Calculated properties

In$_3$PAsSb in Imm2 by DFT-PBE => wavenumber of the lowest-lying optical phonon at the Brillouin zone centre (negative if imaginary) 42.49 cm-1